MoVTa₄ in I4/mmm
functional: MACE-MPA-0 (machine-learned potential)
bulk elastic modulus: 218 GPa

scrutinyite (PbO₂)
functional: hybrid DFT (HSE06)
remark: doubtful: it includes the strain energy of another functional's geometry
formation energy per atom: -0.8 eV per atom
experimental value: formation enthalpy = -265.8 kJ/mol, or -0.9183 eV/atom (α, 298 K)

Pt₂MoSi₃ in Pmc2₁, Cu-for-Pt substitution (CuPt) (10-fold site), 1 in every 8 substituted
functional: DFT (r2SCAN)
substitution energy: 1.6 eV

Cu₄Y in Fmmm, Zr-for-Y substitution (ZrY), 1 in every 6 substituted
functional: HISS
average DOS within approximately ±0.4 eV of the Fermi level: 0.354 states/eV per atom

MnMg₂Cl₆, neutral Cl monovacancy (VCl) (next to 1 Mg and 2 Mn) in a sheet, 27-atom supercell
functional: DFT-PBEsol
net magnetic moment of the simulation cell (spin only): 14 μ_B
highest spin magnetic moment among all atomic sites: 4.441 μ_B

BeNaP in P6̄m2, (112̄0) surface plane, 20.1 Å thin film
functional: DFT (r2SCAN)
specific surface energy: 1.0 J m-2

ZrHfO₄ in I4₁/amd, (110) surface plane, 7.1 Å thin film
functional: hybrid DFT (HSE06)
ionisation energy: 6.2 eV

BeO in P42/mnm, P substituting for O, 1 in 16
functional: LC-ωPBE
theoretical HOMO-LUMO gap: 7.687 eV
net magnetic moment of the simulation cell (spin only): 1 μ_B
highest spin magnetic moment among all atomic sites: 0.369 μ_B

Au₄Ti in I4/m
functional: hybrid DFT (HSE06)
remark: doubtful: the average over energy may be far from the value at the Fermi level itself, and can even change the other way
average DOS within approximately ±0.4 eV of the Fermi level: 0.487 states/eV per atom

Nb₂HfSi₂ in P4/mbm, (100) surface plane, 3.4 Å thin film
functional: DFT (r2SCAN)
WF: 4.1 eV

La4Ti3O12 in R-3, Sn substituting for La (6-fold site), 1 in 8
functional: DFT-PBEsol
net magnetic moment of the simulation cell (spin only): 1 μ_B
highest spin magnetic moment among all atomic sites: 0.206 μ_B

Mg2Mo3O8 in P63mc, Ga substituting for Mg (6-fold site), 1 in 4
functional: DFT-PBEsol
remark: doubtful: this method may have relaxed the cell to another structure than the given one
substitution energy: 2.2 eV

SnInI₃ in Cmcm, Br-for-I substitution (BrI) (site 2 of 2), 1 in every 18 substituted
functional: hybrid DFT (HSE06)
substitution energy: -0.3 eV

AgGe₂As₃ in Cc
functional: r2SCAN-L
remark: doubtful: it includes the strain energy of another functional's geometry
formation energy per atom: 0.0 eV per atom

Ga₆Ta₁₀C in P3̄1m, Pb-for-Ga substitution (PbGa), 1 in every 12 substituted
functional: DFT-PBEsol
average DOS within approximately ±0.4 eV of the Fermi level: 0.436 states/eV per atom

HgMgTe₂ in P4̄m2, neutral Mg monovacancy (VMg), 32-atom simulation cell, with respect to the elemental phases
functional: r2SCAN+SOC
remark: doubtful
defect formation energy: 3.4 eV

YbKS₂, (11-20) film, ~8 Å thick, outermost K replaced by Na
functional: DFT-PBEsol
average distance from each atom to its closest neighbor: 2.696 Å
thickness d from the bottommost to the topmost atom: 5.984 Å
distance from a substituted site to the nearest host atom in the film: 2.865 Å

BiZrSc in I4/mmm, neutral Bi monovacancy (VBi), 30-atom simulation cell, with respect to the elemental phases
functional: PET-OMat-S (machine-learned potential)
defect formation energy: 3.3 eV

Cu₂Ru₃TaTi₄ in Cm, neutral Ru antisite on the Ti site (RuTi) (site 3 of 4), 30-atom simulation cell, with respect to the elemental phases
functional: DFT-PBEsol
defect formation energy: 1.3 eV

In₃Zn₂ in P4/mbm, (101) surface plane, 12.6 Å thin film
functional: hybrid DFT (HSE06)
theoretical band-gap energy: 0.0 eV

2H beta-GaSe, Au-for-Ga substitution (AuGa), 1 in every 16 substituted
functional: rVV10
remark: doubtful
substitution energy: 1.8 eV

BeHg3Te4 in P-43m, neutral Be vacancy, 32-atom cell
functional: hybrid DFT (HSE06)
theoretical widest DOS gap near the Fermi level EF: 0.909 eV
theoretical HOMO-LUMO gap: 0.000 eV

NiPtFe₂ in I4/mmm, (100) surface plane, 3.6 Å thin film
functional: DFT-PBEsol
magnetic moment per atom: 1.8 Bohr magnetons per atom

HgCdO₂ in R3̄m, (112̄0) surface plane, 3.5 Å thin film
functional: DFT (LDA)
conduction band minimum below the vacuum level: 4.4 eV